First-principles data

r²SCAN run on tetragonal FeRh₅In₄ in P4/mmm, tetragonal finished: Fermi-level density of states = 0.35 per eV per atom
r²SCAN run on Li2Ta3N5 in C2/m finished: Fermi-level density of states = 0.15 per eV per atom
r²SCAN run on monoclinic MnFe₃Ga₂ in C2/c, monoclinic finished: Fermi-level density of states = 0.38 per eV per atom
r²SCAN run on BaPt2In3 in C2/m finished: Fermi-level density of states = 0.39 per eV per atom
r²SCAN run on monoclinic La₃Mg₇Ge₄ in C2/m, monoclinic finished: Fermi-level density of states = 0.30 per eV per atom
r²SCAN run on FeNiIr2 in I-4m2 finished: Fermi-level density of states = 0.76 per eV per atom
r²SCAN run on orthorhombic Ca₂Pd₃In₅ in Cmc2₁, orthorhombic finished: Fermi-level density of states = 0.46 per eV per atom
r²SCAN run on orthorhombic NiRhSn₂ in Pnnm, orthorhombic finished: Fermi-level density of states = 0.44 per eV per atom
r2SCAN+U run on tetragonal Mn₂FeF₈ in I-42m, tetragonal finished: Fermi-level density of states = 0.15 per eV per atom
r²SCAN run on hexagonal ZrTiGe in P-62m, hexagonal finished: Fermi-level density of states = 0.55 per eV per atom
r²SCAN run on monoclinic Mo₃Ni₂Pt₄ in C2/m, monoclinic finished: Fermi-level density of states = 0.82 per eV per atom
r²SCAN run on Rb4K3F8 in C2/m finished: Fermi-level density of states = 1.00 per eV per atom